Calculated properties

formula, space group, case, theory, remark, defect formation energy [eV]
AgCr4AlS8, F-43m, "neutral interstitial silver (Ag_i), 28-site supercell, all Δμ = 0 relative to the elemental phases", PET-OMat-S (machine-learned potential), not the ground state, 2.08
Sc2In2GaN5, R-3m, "neutral In-on-Sc antisite, 30-atom cell, from the pure elements", GGA-PBEsol, -, 4.65
Ir3B2, Fdd2, "neutral interstitial helium (He_i), 30-atom supercell, Ir-rich conditions", MS0, doubtful: it includes the strain energy of another functional's geometry, 3.83
InAl3As3Sb, R3m, "neutral interstitial arsenic (As_i), 32-site supercell, all Δμ = 0 relative to the elemental phases", optB88-vdW, doubtful: it includes the strain energy of another functional's geometry, 3.26
SrRhGa6, P4/mmm, "neutral gallium vacancy defect (Vac_Ga) (5-fold site), 32-site supercell, all Δμ = 0 relative to the elemental phases", HSE, doubtful: it includes the strain energy of another functional's geometry, 1.31
Ti4NbCN4, R3m, "neutral nitrogen vacancy defect (Vac_N) (site 4 of 4), 40-site supercell, all Δμ = 0 relative to the elemental phases", HSE, doubtful: it includes the strain energy of another functional's geometry, 2.00
Zr6AgIn, Pm-3, "neutral silver vacancy defect (Vac_Ag), 32-site supercell, all Δμ = 0 relative to the elemental phases", HSE, doubtful: it includes the strain energy of another functional's geometry, 3.24
TiSnSe2Te2, P2/m, "neutral interstitial tin (Sn_i), 24-site supercell, all Δμ = 0 relative to the elemental phases", rVV10, doubtful: this method may have relaxed the cell to another structure than the given one, 0.26